First-principles data

[HSE] InScN2 (space group P-3m1), using the GaScN2 cell parameters: calculated band gap E_g = 2.80 eV
[PET-OMat-S (machine-learned potential)] Ba2RuFeO6 (space group Fm-3m): longitudinal wave speed c_L in a polycrystal = 6.144 km/s, transverse wave speed c_T in a polycrystalline solid = 3.466 km/s, elastic Debye temperature θ_D = 485.0 K
[r²SCAN] BeMg3Se2Te2 (space group Pmm2): volume per atom = 27.1 A^3/atom
[r²SCAN] ZnS (space group P63mc), (0001) biaxial strain, ε = +3%: a = 3.924 Å, unit cell dimension c = 42.77 Å, calculated density = 3.972 g/cm³, average nearest-neighbor distance = 2.341 Å, minimum first-shell distance around Zn = 2.337 Å, distance from zinc to the furthest atom in its first coordination sphere = 2.379 Å; vs experiment: unstrained ZnS (wurtzite, P63mc): density 4 g/cm³ (specific gravity)